tetragonal Ti4Cu5Ni [P4/mmm] (on the lattice of Ti4Co5Ni) was studied in DFT-PBEsol (remark: doubtful), where its magnetic moment equals 0.25 μB/atom.

orthorhombic MnCoSi [Pnma] was studied in DFT-PBE, where its magnetic moment equals 1.07 μB/atom.

Within DFT-PBEsol, VO2 [I41/amd] is found to have a magnetic moment of 0.33 μB/atom.

monoclinic Fe9CoPtPd [Pm] was studied in DFT (LDA), where its magnetic moment equals 2.19 μB/atom.

Within AM05, cubic FeAs [Fm-3m] (remark: not the ground state) is found to have a magnetic moment of 1.14 μB/atom.

cubic GdBi [Fm-3m] (-0.8% biaxial strain in the (111) plane) was studied in DFT-PBEsol, where its magnetic moment equals 3.49 μB/atom.

TaRuO4 [P21/c] (+2.4% uniaxial strain along [001]) was studied in DFT-PBEsol, where its magnetic moment equals 0.09 μB/atom.

Within DFT-PBEsol, trigonal Sr2VSnS6 [P-3m1] (at 1.5 GPa) is found to have a magnetic moment of 0.10 μB/atom.

NaMn3Fe2O8 [R3m] (at 3 GPa) was studied in DFT-PBE, where its magnetic moment equals 0.86 μB/atom.

cubic Fe7Co [Im-3m] (-1% biaxial strain in the (001) plane) was studied in DFT-r2SCAN, where its magnetic moment equals 2.52 μB/atom.

monoclinic SrCr4O7 [C2/c] was studied in PBE+U, where its magnetic moment equals 1.00 μB/atom.

KLiMoCl6 [F-43m] was studied in WC, where its magnetic moment equals 0.22 μB/atom.